PBEsol + Kubo-Greenwood gives randomly placed interstitial O atoms in Al3Sc [Pm-3m] (2.9 per 100 lattice sites, atoms at rest, averaged over directions) (remark: not checked against measurements) a ρ<sub>res</sub> of 43.2 μΩ·cm and a concentration-normalised residual resistivity of the defects of 15 μΩ cm per % of sites.